Simulation summary

Compound; Case; Method; Remark; Result
wurtzite AlN; nearest-neighbor Ge(Al)–S(N) pair, charge -1, spin 1/2, about Cs symmetry, nucleus: N with 4 Al at 1.86 to 1.91 Å, 3.16 Å from the atom with the most spin; HSE06; -; "¹⁴N Fermi contact hyperfine constant 18.9 MHz; axial part b of the ¹⁴N hyperfine interaction (A∥ = a_iso + 2b) 1.52 MHz; e²Qq/h (¹⁴N) -0.28 MHz; ηQ 0.44; site spin magnetisation (Voronoi-cell integration) 0.042 electrons; atomic s spin population ρs (PAW sphere) 0.006 electrons"
capacitor at V = 0 (film: wurtzite Al0.67Sc0.33N (0001), both electrodes: TiN (111) with Ti termination); 8 cation planes thick, ordered alloy with zigzag chains of the rarer cation, rock-salt TiN strained to fit the film, abrupt single-domain model, with Hf in place of all the outermost cations at its top interface; RPBE on r2SCAN+rVV10 geometries; "not checked against measurements; the electrode is strained by up to 5.6%; such voltages were far off in lab checks, mostly with the wrong sign"; built-in bias from the top-minus-bottom electron barrier difference at zero electric displacement -0.30 V
aqueous half-reaction [Ce(C5H7O2)(H2O)6]³⁺ + H2O + e⁻ ⇌ [Ce(C5H7O2)(H2O)7]²⁺; ligand, in any protonation state: acetylacetonate; PBE0-D3(BJ)/SMD//B3LYP-D4 with no outer waters and a literature proton hydration energy; "the same calculation in ωB97M-V/SMD missed its lab check; the method's mean absolute error on like measurements is 0.38 V"; E⁰ vs. standard hydrogen electrode 1.88 V
low-cristobalite SiO2(101) (single-silanol coverage: 4.9 nm⁻²); "band of the bend of OH bonded to Hf and Si (mixed with the Si-O stretch of OH bonded to Si; one mode per cell) at the reacting site after the step O-Hf(OMe)3* → O-HfH(OMe)2* + H2C=O (earlier: Hf(OMe)4 monomer binds at O-H and loses OMe as MeOH), 1.6 nm² supercell"; rev-vdW-DF2; "not checked against measurements; the product may have lower forms"; IR band intensity per simulation cell (electric field along the surface normal) 16 km/mol
transition state of the gas-phase protolysis Pt(CH3)3Cp + PH3 → Pt(CH3)2(PH2)Cp + CH4; via the spin-singlet route; ωB97X-D3(BJ); -; "r_H–C (forming bond) 1.59 Å; Mayer's bond order for the nascent hydrogen-carbon bond 0.28"
4H-CSi; nearest-neighbor B(C)–Ga(Si) pair, 4H polytype, charge -1, spin 1/2, on the hexagonal site of Si and the quasi-cubic site of C, about Cs symmetry, nucleus: Si with 3 C at 1.89 to 1.90 Å and 1 B at 1.91 Å, 1.91 Å from the atom with the most spin; PBEsol on HSE06 geometries; -; site spin magnetisation (Voronoi-cell integration) 0.014 electrons
MgZnO2:Ge (space group Pmc2₁) with Ge substituting 6.25% of Mg, [Ge_Mg] = 1.3×10²¹ cm⁻³; ordered alloy, periodic dopants in charge state q = 0, undoped lattice parameters from r2SCAN, w/o SOC; HSE06 on r2SCAN geometries; "not checked against measurements; the conduction band edge is ill-defined"; "shift of the lowest split CBM level upon doping -2.112 eV; unfolded spectral weight of the lowest component of the split conduction band minimum 21 %; doping-induced shift of the second-lowest level of the split conduction band edge 0.407 eV; spectral weight carried by the second-lowest level arising from the conduction-band-edge splitting 76 %"
reaction Ni(tmeda)Cl2* → NiCl2* + tmeda* on Ni/Si-terminated NiSi(111) precovered with 2.6 H per nm²; 1.54 nm² cell, tmeda: tetramethylethylenediamine; optB88-vdW//rev-vdW-DF2; "the same calculation in rev-vdW-DF2 missed its lab check on clean surfaces' barriers; an adsorbed state may be short-lived; the path may rise further; only an estimate, as no saddle converged"; barrier height from the adsorbed reactant to the transition state 0.29 eV